Computed values

TASK gives a Ge dangling bond (backed by two Si and one Ge) with N in place of the Ge near the interface of SiO2 on relaxed Si0.25Ge0.75(001) (depth in Si0.25Ge0.75 = 1.4 Å, relative to interface 1) (remark: one site in one model; a metastable level in HSE06; the same calculation in HSE06 missed its lab check) an Et − Ev (0/-1), Si0.25Ge0.75 of 0.81 eV.